{"compound": "rubidium terbium oxide (RbTbO₂)", "space_group": "R3̄m", "method": "HSE06, on r2SCAN+rVV10's cells", "remark": "4f levels left out", "pressure coefficient of the HSE06 band gap [meV per GPa]": 9.4, "volume deformation potential a_V of the HSE06 gap [eV]": -0.85}